Computed values

Compound, Case, Method, Remark, Result
"hydroxylated m-ZrO2(-111), bridging OH coverage 4.5 nm⁻²", "reaction O-[C4H12NSi]* + Zr(NMe2)4 → O-Zr(NMe2)3* + [C4H12NSi]NMe2* (Zr(NMe2)4 = tetrakis(dimethylamido)zirconium) at a full inhibitor layer of bis(dimethylamino)dimethylsilane (bound by SiMe2(NMe2)2 + H* → SiC4H12N* + C2H7N; 2.3 per nm²), A = 1.33 nm², P = 10 Pa", transition-state theory on optB88-vdW//r²SCAN+rVV10, "not checked against measurements; from a constrained structure, not a true saddle; the reference layer relaxed to a lower form; with estimated vibrations", Arrhenius activation energy of the reaction from the adsorbed state (250 °C) 3.99 eV; log10 of the rate constant of the reaction from the adsorbed state in s⁻¹ (250 °C) -31.6; log10 of the reaction probability per collision (250 °C) -43.8
"silanol-terminated SiO2(101) in the α-cristobalite structure, α_OH = 4.9 OH/nm² (single silanols only)", "reaction O-H* + MoOCl4 → O-MoCl4(OH)* (addition across a double bond), 1.63 nm² surface cell", HSE06-D3(BJ)//r²SCAN+rVV10, not checked against measurements; a higher saddle may lie on the way, activation barrier (from the adsorbed state) 1.14 eV; transition-state energy (relative to the separated reactants) 0.14 eV; reverse barrier 0.50 eV; overall barrier (largest rise from any state to a later one) 1.14 eV